Simulation summary

formula  symmetry  system  functional  remark  result
hexagonal niobium nitride  P6̄m2  interstitial zinc diffusion  r²SCAN  -  Bader charge of Zn (at the transition state) 0.41 e; magnetic moment of Zn (at the transition state) 0 μB; relaxation volume (at the transition state) 23.4 Å³; shortest Zn-N distance (at the transition state) 1.85 Å; shortest Zn-Nb distance (at the transition state) 2.27 Å
Ta  Im-3m  interstitial Zn  r²SCAN  -  Bader charge of Zn -0.98 e; magnetic moment of Zn 0 μB; relaxation volume 20.8 Å³; shortest Zn-Ta distance 2.33 Å
TiTaN2  I41/amd  Zn migration by the interstitial mechanism, an ordered alloy  r²SCAN  -  Bader charge of Zn (in the lowest state) 0.86 e; magnetic moment of Zn (in the lowest state) 0 μB; relaxation volume (in the lowest state) 20.7 Å³; shortest Zn-N distance (in the lowest state) 1.87 Å; shortest Zn-Ti distance (in the lowest state) 2.26 Å; shortest Zn-Ta distance (in the lowest state) 2.42 Å
excess Zn atom in non-crystalline Ti₄₂Si₈N₅₀  -  geometry-optimized from the largest cavities, site average  r²SCAN  a learned potential made the glass  Bader charge of Zn (at the easiest hop's saddle) 0.82 e; Bader volume of Zn (at the easiest hop's saddle) 11.2 Å³; magnetic moment of Zn (at the easiest hop's saddle) 0 μB; distance from Zn to its nearest atom (at the easiest hop's saddle) 2.00 Å
a-InGaZnO₄ with OH coverage of 6.9 nm⁻²  -  surface Zn atom (bonded to 4 O; 2.5 Å below the adsorbate-free surface's top heavy atom; one of 2 alike) beside the adsorbed product of the step O-InCl2* + H2O → O-InCl(OH)* + HCl (earlier: InCl3 monomer binds at O-H and loses Cl as HCl), at a coverage of 0.86/nm²  r2SCAN on r2SCAN+rVV10 geometries  one small patch, and a learned potential made the glass; the surface is metastable, as it has a lower form; the product may have lower forms  Bader charge of Zn (ground state) 1.30 e; Bader charge of Zn (with the core hole, counting its charge) 1.91 e; range of the initial-state Zn 2p3/2 shifts over the like atoms (highest less lowest) 0.10 eV